{"compound": "FeCo₃PtNi₃", "space_group": "No. 115", "method": "DFT-r2SCAN", "magnetic moment per atom [Bohr magnetons per atom]": 1.38}
{"compound": "tetragonal Ruddlesden-Popper Sr3Hf2O7", "space_group": "I4/mmm", "system": "+1.6% biaxial strain in the (001) plane, other dimensions held", "method": "DFT-r2SCAN", "electron effective mass m* [m0]": 0.53}